Computed values

amorphous SiO2 surface model (OH coverage = 4.1 nm⁻²), band of the Si-O stretch of OH bonded to Si (mixed with the bend of OH bonded to Si; motion of the slab's own bonds; the higher in wavenumber of 2 such; one mode per cell) at the reacting site before the step O-H* + SiMe3(NEt2) → O-SiMe2(NEt2)* + CH4, 1.5 nm² cell
functional: rev-vdW-DF2
remark: not checked against measurements; one small patch, and a learned potential made the glass
IIR per cell (E ⊥ surface): 0.0 km/mol